Calculated properties

monoclinic GaIn6As5Sb2 in Cm, neutral In vacancy defect (site 6 of 6), 42-atom supercell, referenced to the pure elements; PBEsol; formation energy: 1.18 eV
trigonal Ga8TeSe5S2 in P3m1, neutral Ga vacancy defect (site 5 of 8), 48-atom supercell, referenced to the pure elements; r²SCAN+rVV10 (remark: doubtful: it includes the strain energy of another functional's geometry); formation energy: 2.54 eV